Formula; System; Functional; Remark; ¹⁷O quadrupolar coupling constant C_Q [MHz]; EFG tensor asymmetry
low-density a-InGaZnO₄ model with ρ = 4.75 g·cm⁻³; "O atom (bonded to 1 In, 1 Ga and 1 Zn; 2.64 Å from the defect) at an O vacancy with one H 4.1 Å away (charge +1; as H on metal; the missing O was bonded to 2 Ga and 1 Zn; the metals nearest to the vacant site are Zn at 2.0 Å, Ga at 2.5 Å, Ga at 3.3 Å, In at 3.6 Å and In at 3.7 Å)"; r²SCAN; "such values missed their lab check; a learned potential made the glass; includes a lasting rearrangement of the glass"; 5.40; 0.81